1. BaGa2Sb2 (barium gallium antimonide) [#62]: HSE06+D3 formation energy -0.56 eV per atom
2. CsRbWO2F4 [#40]: r2SCAN formation energy -2.89 eV per atom